Simulation summary

We ran r2SCAN on NiCoCr2 (Pmmm) and found that its color coordinate L* is 82, its CIE 1976 a* coordinate is -1, its CIE 1976 b* coordinate is -4 and its C*ab is 4.
We ran r2SCAN+rVV10 shifted to the HSE06 gap on AlNS2Cl6 (P21/m) and found that its direct absorption edge (α = 1 μm⁻¹) is 2.84 eV, its calculated absorption threshold measured from the band-gap energy is 0.01 eV, its direct absorption edge (α = 10 μm⁻¹) is 2.90 eV, its α_direct at λ = 589 nm is 0.00 per μm and its maximum theoretical PV efficiency for a 0.5-micrometer-thick absorber (direct absorption only) is 6.5 %.